{"formula": "ordered Mg₀.₅Zn₀.₅Se", "sg": "Pmm2", "xc": "MS2", "remark": "doubtful: it includes the strain energy of another functional's geometry", "energy relative to the I-42d order [meV/atom]": 4.615}
{"formula": "CuGaO₂", "sg": "C2", "case": "atomic ordering with C2 symmetry", "xc": "DFT (PBEsol)", "energy relative to the I-42d order [meV/atom]": 51.65}
{"formula": "ordered AlP₀.₅Sb₀.₅", "sg": "Ama2", "xc": "SevenNet-0 (machine-learned potential)", "energy relative to the I-42d order [meV/atom]": 16.34}
{"formula": "As₂CdSi", "sg": "Amm2", "xc": "r2SCAN meta-GGA", "remark": "doubtful: it includes the strain energy of another functional's geometry", "energy relative to the I-42d order [meV/atom]": 148.0}
{"formula": "LiAlO2", "sg": "I-42d", "case": "I-4 order", "xc": "MS1", "remark": "doubtful: it includes the strain energy of another functional's geometry", "energy relative to the I-42d order [meV/atom]": 0.001}
{"formula": "ZnSnAs2", "sg": "Amm2", "xc": "r2SCAN0", "remark": "doubtful: it includes the strain energy of another functional's geometry", "energy relative to the I-42d order [meV/atom]": 56.56}
{"formula": "AlCuSe₂", "sg": "Pmm2", "xc": "DFT-LDA", "remark": "doubtful: it includes the strain energy of another functional's geometry", "energy relative to the I-42d order [meV/atom]": 9.800}
{"formula": "CdGeP2", "sg": "Cm", "xc": "RPA@r2SCAN", "remark": "doubtful: it includes the strain energy of another functional's geometry", "energy relative to the I-42d order [meV/atom]": 194.0}